Simulation summary

Q: What does r2SCAN give for Si substituting for Ni at the Σ5 (210)[001] symmetric tilt grain boundary in fluorite NiSi2 (one antisite atom per 1.30 nm²) (remark: not checked against measurements)?
A: The min E_seg vs. substitutional solute in bulk NiSi2 (E_seg < 0: segregation favored) is -1.57 eV.